DFT results

amorphous oxide of Ga and Zn in the atomic ratio 1:2, Ga atom (bonded to 4 O; 3.72 Å from the defect) at an O vacancy with one H 2.1 Å away (charge +1; as H on metal; the missing O was bonded to 3 Ga; the metals nearest to the vacant site are Ga at 1.9 Å, Ga at 2.2 Å, Ga at 2.4 Å, Zn at 2.6 Å and Zn at 2.7 Å) | r2SCAN (remark: such values missed their lab check; a learned potential made the glass; the sign means little, as η is near 1) | quadrupole coupling C_Q of ⁷¹Ga 12.7 MHz | field-gradient asymmetry η 0.98
the aqueous cleavage of the In-O bond of In(OH)2(H2O)-OSi(OH)3 (a cluster model of a silicate of In) by H2O2 (keeping its O-O bond), 3 further explicit waters, etchant at 1 mol/L, a path on which the metal first binds the new group | PBE0-D3(BJ)/SMD//B3LYP-D4 (remark: this method missed its lab check; includes the metal's uptake of water; the metal may hold too few waters; forms with a further bridge, which can be much lower, were left out) | Gibbs energy of the third intermediate relative to the separated reactants (with the bond whole and a new group other than water on the metal, 25 °C) -3.7 kJ/mol | Gibbs energy of the product complex relative to the separated reactants (25 °C) -11.2 kJ/mol
Si(100)-(2×1), with one H on each dimer atom, etch step (*Si)2SiI2 + I(g) → (*Si)SiI3 + *Si• (I• breaking the Si-Si back bond; once the site has reacted with 1 HI), 1.18 nm² cell | rev-vdW-DF2//r2SCAN+rVV10 (remark: r2SCAN+rVV10 missed its lab check on barriers; a barrierless path may exist; a structure isn't fully relaxed; its electronic state is in doubt; semilocal DFT tends to lower or remove radicals' barriers) | activation barrier (from the adsorbed state) 0.06 eV | reverse barrier 0.20 eV
solid Mn(C7H11)(CO)3 (C7H11 has SMILES C=C(C)[CH-]C(=C)C), molecular crystal, space group P21/m, 2 formula units per primitive cell | r2SCAN+rVV10//rev-vdW-DF2 (remark: the same calculation in rev-vdW-DF2 missed its lab check on differences between like compounds; melting and decomposition are ignored) | log10 of the vapor pressure in Pa (0 °C) -2.0 | log10 of the vapor pressure in Pa (25 °C) -0.5 | log10 of the vapor pressure in Pa (50 °C) 0.7 | log10 of the vapor pressure in Pa (100 °C) 2.7 | sublimation temperature at a vapor pressure of 1 Torr 357 K
amorphous SiO2 with 4.1 OH per nm², surface O atom (bonded to Si, and to Nb of the adsorbate; 0.2 Å below the adsorbate-free surface's top heavy atom) beside the adsorbed product of the step O-H* + O-NbF4* → (O)2NbF3* + HF (earlier: NbF5 monomer binds at O-H and loses F as HF), coverage 0.69 per nm² | PBEsol ΔSCF on r2SCAN+rVV10 geometries (remark: its lab check passed, but had no case like this; one small patch, and a learned potential made the glass; the surface is metastable, as it has a lower form; the product may have lower forms) | core-level O 1s binding energy (from the vacuum level of the adsorbate-free surface, calibrated to one measured line) 538.09 eV | core-level O 1s binding-energy shift (relative to the substrate's own line) -0.07 eV
Nb adatom on the Si-terminated C40 NbSi2(10-12) surface, ideal cut, lowest-energy termination | RPBE (remark: the same calculation in r2SCAN missed its lab check on pure metals' adatoms; its lowest form is Nb on Si's site plus Si adatom; a lower path may exist; uses lower magnetic states in which it wasn't relaxed; this ideal face wouldn't be stable in equilibrium) | migration barrier (along [010]) 1.36 eV | activation energy of diffusion, formation plus migration (along [010], stoichiometric crystal at 300 °C) 2.66 eV | saddle-point energy relative to the unreconstructed defect (along [010]) 1.25 eV | migration barrier (across [010]) 2.40 eV | activation energy of diffusion, formation plus migration (across [010], stoichiometric crystal at 300 °C) 3.71 eV | saddle-point energy relative to the unreconstructed defect (across [010]) 2.29 eV
W diffusion along the Σ7 (321)[-111] symmetric tilt grain boundary in fcc Ir | r2SCAN (remark: this method missed its lab check) | activation energy including any defect formation (along [-111]) 2.96 eV | activation energy including any defect formation (along [1-45]) 2.96 eV | activation energy in the easiest direction minus the bulk's -1.91 eV | activation energy in the easiest direction minus the bulk's, plus the segregation energy -1.91 eV
Ti₁ on 1.5% biaxially strained (tensile) monolayer MoS2 | PBEsol (remark: the same calculation in r2SCAN+rVV10 missed its lab check on metal adatoms; the adatom is metastable, as it's lower once it enters or rearranges the surface; functionals disagree on its spin) | adsorption energy from the free atom (negative if bound) -3.323 eV